DFT results

C2 Ge2 Pb1 Si3 (Cm), under biaxial strain of +1% in the (001) plane, other dimensions fixed | DFT (PBEsol) | density of states N(E) averaged over approximately EF ± 0.2 eV 0.260 states/eV per atom | E_strained − E_unstrained 1.966 meV atom⁻¹ | mean in-plane stress σ∥ (positive = tensile) 1.815 GPa
TiSn3S4Se4 (Cm), +3% uniaxial strain along [100] | DFT (r2SCAN) | unit-cell parameter a 13.02 Å | lattice constant b 7.498 Å | lattice constant c 7.397 Å | ρ 4.673 g/cm3 | mean nearest-neighbour (NN) spacing 2.552 Å | shortest Ti–X distance (X in the first shell) 2.405 Å